crystal  space group  case  functional  remark  smallest-magnitude principal value of the ¹⁹F hyperfine tensor [MHz]  principal fluorine-19 hyperfine coupling of intermediate magnitude [MHz]  largest-magnitude principal value of the ¹⁹F hyperfine tensor [MHz]  core-polarization contribution to the isotropic ¹⁹F hyperfine constant [MHz]
HfZrO4  Pc  Al on Zr's site next to F on O's site, polar orthorhombic phase, Hf and Zr in alternate (001) planes, charge -1, spin 1/2, on the O site with 1 Hf and 2 Zr at a mean 2.11 Å, about C1 symmetry, nucleus: F with 1 Al at 1.93 Å, 1 Hf at 2.42 Å and 1 Zr at 2.47 Å, part of the defect, 2.47 Å from the atom with the most spin  DFT-HSE06  in a test radical the isotropic part was over 25% off the all-electron value  129  129  195  -11.1